| Formula | Symmetry | System | Method | Remark | Result |
|---|---|---|---|---|---|
| TiSn₃O₈ | Immm, no. 71 | interstitial Ti | r2SCAN with HSE06 band edges | further charges may be stable | number of unpaired electrons in the +4 charge state 0.00; number of unpaired electrons in the +3 charge state 1; number of unpaired electrons in the +2 charge state 0.00 |
| Al₅C₃N (21-30) | P6₃mc, no. 186 | Al₃CN termination above Al₄C₄, from the bulk band edges | r2SCAN | - | electron affinity 3.17 eV |
| T-YTaO₄ | - | Ta-on-Y antisite | r2SCAN with HSE06 band edges | further charges may be stable | double donor level (2+/1+) above E_v 4.09 eV; double donor level (2+/1+) below E_c 1.96 eV; donor level (1+/0) above E_v 5.05 eV; donor level (1+/0) below E_c 1.00 eV |
| LaSe₂ (100) | P2₁/c, no. 14 | Se termination above La | r2SCAN+rVV10 | - | surface energy 0.65 J/m2 |
| MoO₃ | Pna2₁, no. 33 | substitutional N impurity at the O site, on the 4a site, fractional coordinates 0.25, 0.27, 0.04 | r2SCAN with HSE06 band edges | - | zero-phonon transition energy for electron capture by the q = 0 defect 1.61 eV; reorganisation energy λ for electron capture by a centre of charge 0 0.99 eV; average phonon energy for electron capture in charge state 0 71 meV; lower bound on the HR factor for electron capture at charge 0 14.0; classical barrier height E_b for radiationless electron capture at defect charge 0 0.09 eV |
| LiNbO₂ | R3m, no. 160 | substitutional Cl impurity at the O site, Wyckoff site 3a, (x, y, z) = (0, 0, 0.42), atomic chemical potentials minimizing the defect formation energy | r2SCAN with HSE06 band edges | further charges may be stable | E_form (E_F at midgap) 3.30 eV |
| AuSnAs | C2 | (110) surface, ending in half a plane of Sn over As and, on the other side, ending in half a plane of Sn over Au | r2SCAN+rVV10 | - | average surface energy 0.91 J/m2; mean direction-averaged surface stress (tensile positive) 0.4 N/m |
| AgMg₂InSe₄ | Cm, no. 8 | In vacancy, at the defect's most favorable μ limit | r2SCAN+rVV10 with HSE06 band edges | - | ΔE_f(q = +1) with the Fermi energy at the VBM 1.72 eV; ΔE_f(q = -2) with the Fermi energy at the VBM 3.25 eV; ΔE_f(q = -3) with the Fermi energy at the VBM 4.85 eV |
| PbₓCd₁₋ₓSe (x = 0.629) | Fm-3m, no. 225 | random substitutional alloy | r2SCAN+rVV10 | - | volume 26.6 Å3/atom |
| Ba₃Ga₃NbSi₂O₁₄ | P321, no. 150 | Ga_Si–Si_Ga double antisite, charge: 0 | r2SCAN | - | formation energy of a pair of neighbouring anti-site defects 0.83 eV |
| θ-Al₂O₃ | - | substitutional N impurity at the O site complexed with an Al vacancy | HSE06 | N_O–v_Al(+2) can rearrange into a lower defect; N_O–v_Al can rearrange into a lower defect | total spin moment for q = +2 0 μB |
| hexagonal WO₃ (10-10) | P6/mmm, no. 191 | half a layer of WO termination above 2 O | r2SCAN | - | directionally averaged tensile surface stress 1.0 N/m |
| Bi3PdO7 | C2221 | (111) surface, ending in O over Pd and, on the other side, ending in O over O and Bi | r2SCAN | - | average surface energy 0.65 J/m2; mean direction-averaged surface stress (tensile positive) 0.1 N/m |
| CuAuSe₄ | P2₁/m, no. 11 | substitutional S impurity at the Se site, at (0.65, 0.25, 0.07), Wyckoff 2e, for the growth condition that minimizes the defect's E_f | r2SCAN with HSE06 band edges | - | ΔE_f(q = 0) with the Fermi energy at the VBM 0.19 eV |
| Ag₃NbS₄ | P-43m, no. 215 | Nb-on-Ag antisite | r2SCAN+rVV10 with HSE06 band edges | - | donor level (1+/0) above E_v 0.91 eV; donor level (1+/0) below E_c 1.65 eV; acceptor level (0/1-) above E_v 2.15 eV; acceptor level (0/1-) below E_c 0.41 eV |
| V₅Ge₃ (0001) | P6₃/mcm, no. 193 | V₃Ge₃ termination above 2 V | r2SCAN | - | work function Φ 4.62 eV |
| Hf₃ZrS₈ | R-3m, no. 166 | Zr vacancy | r2SCAN+rVV10 with HSE06 band edges | - | spectral width of the emission at T = 300 K (e⁻ capture, initial q = -1) 0.34 eV |
| 6H-ZnS | P63mc | Zn on S's site, site 2b at 1/3 2/3 0.96 | HSE06 | further charges may be stable | double donor level (2+/1+) above E_v 1.86 eV; double donor level (2+/1+) below E_c 1.53 eV; donor level (1+/0) above E_v 2.06 eV; donor level (1+/0) below E_c 1.33 eV; acceptor level (0/1-) above E_v 2.92 eV; acceptor level (0/1-) below E_c 0.47 eV |
| Zn₄SeS₃ | P-43m, no. 215 | Se-on-Zn antisite | DD-RSH-CAM | - | zero-phonon energy for hole capture at a centre of charge -1 2.53 eV; Franck–Condon shift for hole capture at charge -1 1.41 eV; average phonon energy ⟨ħω⟩ for hole trapping at a defect of charge -1 17 meV; lower bound on the electron–phonon coupling strength (Huang–Rhys S) for hole capture at defect charge -1 84.9; classical nonradiative hole-trapping barrier (defect charge -1 before capture) 0.23 eV; vertical emission energy for radiative hole capture by the -1 state 1.13 eV |
| Bi₄In₂S₉ | P-3c1, no. 165 | Bi vacancy, defect at 4d (1/3, 2/3, 0.02), optimal synthesis conditions for its formation | r2SCAN+rVV10 with HSE06 band edges | further charges may be stable | ΔE_f(q = +1) with the Fermi energy at the VBM 1.04 eV; ΔE_f(q = -1) with the Fermi energy at the VBM 1.64 eV; ΔE_f(q = -3) with the Fermi energy at the VBM 2.34 eV |
| CaCrO₄ (101) | I4₁/amd, no. 141 | Ca termination above 2 O, from the bulk band edges | r2SCAN | - | IP 6.17 eV |
| AcBrClF | R3m, no. 160 | - | r2SCAN+rVV10 | - | lattice strain on going from bulk to free-standing monolayer -0.3 %; d_interlayer (bulk) 6.59 angstrom; shortest distance between atoms in adjacent layers 3.78 angstrom |
| LaZn₃As₃ | Pnma, no. 62 | As-on-Zn antisite, 4c site at fractional coordinates (0.05, 0.25, 0.77), growth optimized for forming this defect | r2SCAN with HSE06 band edges | further charges may be stable | ΔE_f(q = +1) with the Fermi energy at the VBM 1.29 eV; ΔE_f(q = 0) with the Fermi energy at the VBM 1.73 eV |
| wurtzite ZnO | P63mc | Sn on Zn's site next to interstitial H | PBE0 | Sn_Zn–H_i(+3) is lower with its parts further apart | transition level (3+/1+) above E_v 1.83 eV |